DFT results

formula; case; functional; remark; result
Cu diffusion along the coincidence interface of Ru(0001) with two sheets of graphene; 13:16 surface unit cell match, twist angle 13.9°, graphene strain -1% and -1%; r²SCAN+rVV10; "the same calculation in r2SCAN missed its lab check; an idealized interface"; "excess energy of Cu on a substitutional site over the most favorable Cu configuration there 0.00 eV; ΔE(Cu_Ru–V_Ru) vs. the lowest-energy Cu configuration there 1.09 eV"
Cu diffusion along the coincidence interface of Ru(0001) with O-terminated α-quartz SiO2(0001); 13:4 heterointerface supercell, azimuthal angle 13.9°, misfit strain of -0.9% and -0.9% accommodated in SiO₂; RPBE; "the same calculation in r2SCAN missed its lab check; an idealized interface"; "excess energy of Cu on a substitutional site over the most favorable Cu configuration there 0.00 eV; ΔE(Cu_Ru–V_Ru) vs. the lowest-energy Cu configuration there 0.22 eV; energy difference between the Cu interstitial or interstitialcy and the most stable state of Cu there 0.51 eV"